Calculated properties

## pyrochlore Zr2Sm2O7
an optimally tuned hybrid (PBE-based) results
remark: 4f levels left out
calculated Eg,dir − Eg,fund (OT hybrid functional): 0.05 eV
tuned short-range exact-exchange admixture: 25.7 %
spread of the Wannier function used for tuning: 1.26 Å²

## Ba2Y2O5 (C2/m), interstitial Ni
the study of a defect (r2SCAN, against HSE06's band edges) results
E_f(defect) at EF = (EV + EC)/2 for the most favorable chemical potentials: 1.70 eV
formation energy of the interstitial with the Fermi level at midgap, referenced to the pure element: 1.70 eV

## hexagonal Pd2Ge (20-21) surface
r2SCAN meta-GGA results
surface energy: 1.34 J m⁻²

## CsLuZnSe3 (Cmcm)
r2SCAN+rVV10 results
formation energy: -1.62 eV/atom

## SnAl2Se (No. 122)
r2SCAN meta-GGA results
remark: no self-trapped carrier was found
hole self-trapping energy: 0.00 eV

## Pt3Bi2S2 (I213)
r2SCAN meta-GGA results
D_calc: 11.56 g/cm³
energy relative to the most stable decomposition products: 51 meV per atom
cohesive energy: 4.31 eV/atom
electronic density of states at the Fermi level N(EF): 0.19 per eV per atom

## In2La (0 1 1) surface (No. 74)
r2SCAN meta-GGA results
surface energy: 0.73 J m⁻²

## In4MgSc3 (No. 139)
r2SCAN meta-GGA results
V/N: 22.1 Å^3/atom

## Al8In3BP12 (No. 1)
DD-RSH-CAM with spin-orbit coupling results
calculated band-gap energy: 2.28 eV

## AuMg2Sr (No. 63)
r2SCAN meta-GGA results
bulk elastic modulus: 38 GPa

## NiDyGe (No. 62)
r2SCAN meta-GGA results
formation energy: -0.85 eV/atom

## Bi23Ge2SbO40 (No. 1)
r2SCANh results
V/N: 15.9 Å^3/atom